Computed values

Crystal	Space group	System	Functional	Remark	Result	experiment
Sn$_2$Ge$_5$C	No. 1	-	MACE-MPA-0 (machine-learned potential)	-	cell volume per atom 22.6 Å³ per atom	-
U-Hg compound UHg$_2$	No. 191	(11$\bar{2}$0) face, 12.7 Å thick film	TASK	-	net magnetization 1.36 Bohr magnetons per atom	-
Ta-Cu-Co-Al compound TaCu$_2$Co$_3$Al$_3$	No. 38	-	mBEEF	doubtful: it includes the strain energy of another functional's geometry	mixing enthalpy with respect to P$\bar{6}$2m CuCoAl and P$\bar{6}$2m TaCoAl 26.17 meV per atom	-
silver iron fluoride (AgFeF$_4$)	No. 63	substitutional tin on the iron site, substitution level 1/6	DFT-r2SCAN	not the ground state	unit-cell parameter a 3.945 angstrom; cell length b 11.23 angstrom; lattice constant c 7.595 angstrom; ⟨d$_{NN}$⟩ (dopant site, 6-fold coordination) 1.966 angstrom; relative variation of the volume per atom 2.337 %	-
Mg6S5Se	C2/m	(010) surface, 11.1 Å film	r2SCAN+D3(BJ)	doubtful: it includes the strain energy of another functional's geometry	surface formation energy 1.26 J/m²	-
Li2AgMnCl6	P1	neutral Cl interstitial, 30-atom cell, from the pure elements	BEEF-vdW	doubtful: it includes the strain energy of another functional's geometry	formation energy E$_f$ 1.62 eV	-
Ba	-	(0001) film, about 14 Å thick	DFT-HSE06	-	calculated energy gap 0.00 eV	-
rubidium nickel oxide (Rb$_4$NiO$_4$)	No. 12	(010) face, 6.3 Å thick film	r2SCAN+rVV10	doubtful: it includes the strain energy of another functional's geometry	surface formation energy 0.50 J/m²	-
Nb-Ir-Ni compound NbIrNi$_4$	No. 216	neutral missing niobium atom, 24-atom cell, μ$_i$ = μ$_i$(pure element)	MACE-MPA-0 (machine-learned potential)	-	formation energy E$_f$ 5.00 eV	-
Pb7S3Se4	C2/m	(100) surface, 8.6 Å film	DFT-r2SCAN	-	E$_{vac}$ − E$_{VBM}$ 4.65 eV	-
Ru-Pt-Ga compound Ru$_2$PtGa$_3$	No. 123	(101) face, 8.6 Å thick film	DFT-PBEsol	-	E$_{vac}$ − E$_F$ 4.17 eV	-
iron(II) pyrophosphate (010) surface	No. 12	11.9 Å thick film	optPBE-vdW	doubtful: the cells may differ in a second way, such as a distortion that only some of them made, so their differences needn't come from the stated change	E$_{vac}$ − E$_{CBM}$ 4.47 eV	-
L-Mg$_2$NF (110) surface	-	4.4 Å thick film	DFT-r2SCAN	-	surface formation energy 2.54 J/m²	-
lead tin selenide (PbSn$_4$Se$_5$)	No. 12	(100) face, 6.1 Å thick film	DFT (LDA)	doubtful: it includes the strain energy of another functional's geometry	surface formation energy 0.53 J/m²	-
La-Ag-Cu compound La$_2$Ag$_3$Cu$_2$	No. 12	neutral missing lanthanum atom, 28-atom cell, μ$_i$ = μ$_i$(pure element)	DFT-r2SCAN	-	formation energy E$_f$ 2.38 eV	-
lithium titanium pyrophosphate	No. 4	-	MS-PBEl	-	calculated maximum bandgap in the neighbourhood of the Fermi energy 3.046 eV; calculated HOMO-LUMO gap 1.088 eV	-
Ba2ScAsO6	Fm-3m	Ge substituting for As, 1 in 4	DFT-r2SCAN	-	ΔE$_{sub}$ 0.39 eV	-
zinc(II) sulfide	No. 156	substitutional ruthenium on the zinc site (site 5 of 8), substitution level 1/24	DFT-HSE06	doubtful	calculated maximum bandgap in the neighbourhood of the Fermi energy 0.771 eV	undoped ZnS (sphalerite, F-43m): band gap 3.6 eV
lithium copper oxide (Li$_5$CuO$_4$)	No. 12	-	TM	doubtful: it includes the strain energy of another functional's geometry	heat of formation -1.62 eV/atom	-
Ti$_4$SiC$_2$S	No. 187	neutral missing sulfur atom, 32-atom cell, μ$_i$ = μ$_i$(pure element)	DFT-HSE06	doubtful: it includes the strain energy of another functional's geometry	formation energy E$_f$ 3.74 eV	-
Ta-W-Zn compound Ta$_5$W$_4$Zn	-	(101) surface slab, film thickness ~13 Å, {510}-oriented with respect to the parent cubic axes, V in place of the outermost Ta	DFT-HSE06	-	net magnetization 0.13 Bohr magnetons per atom	-
Sc-Zn compound Sc$_2$Zn	No. 139	(100) face, 4.9 Å thick film	DFT (LDA)	-	calculated energy gap 0.00 eV	-
pyrochlore indium pyrosilicate	-	substitutional lithium on the silicon site, substitution level 1/8	DFT-HSE06	doubtful: the cell isn't fully relaxed	calculated maximum bandgap in the neighbourhood of the Fermi energy 2.109 eV; calculated HOMO-LUMO gap 0.000 eV; total magnetization of the cell 3 μB; maximum local spin moment 0.525 μB	-
lanthanum gold zinc silicide (La$_2$AuZnSi$_2$)	No. 187	(11$\bar{2}$0) face, 10.6 Å thick film	DFT-HSE06	-	E$_{vac}$ − E$_F$ 3.59 eV	-